Computed values

We ran DFT (r2SCAN) on the (11-20) surface plane of NiAuIn2 [P-3m1] (6.2-Å-thick slab) and found that its average distance from each atom to its closest neighbor is 2.587 Å, its distance between the top and bottom atomic planes of the slab is 4.104 Å and its shortest interatomic distance is 2.575 Å.
We ran MACE-MPA-0 (machine-learned potential) on the (100) surface of GaTaO4 [C2/m] (12.0 Å film) and found that its E_surf is 1.52 J/m2.
When the (110) surface plane of V2WFe [Fm-3m] (8.3-Å-thick slab) is calculated with MACE-MPA-0 (machine-learned potential), the E_surf is 2.72 J/m2.
When MoRh2Co [Pmm2] is calculated with hybrid DFT (HSE06) (remark: doubtful), the volume is 13.5 Å^3/atom.